Calculated properties

Within r2SCAN+rVV10 with spin–orbit coupling, h-BN (monolayer, free-standing), defect: Ti_B (remark: the electrons may not be bound; the conduction band edge is a weakly bound state; such values missed their lab check) is found to have a (0/−) thermodynamic transition level below the conduction band edge of 0.63 eV.
Within HISS, V_O defect in amorphous In-Ga-Zn oxide, In/Ga/Zn = 1/1/2 (independent structural model 7 with 162 atoms) (remark: a learned potential made the glass; not checked against measurements) is found to have a thermodynamic (+2/0) level measured downwards from the conduction band minimum, with the site optimized separately for each charge state of 0.16 eV.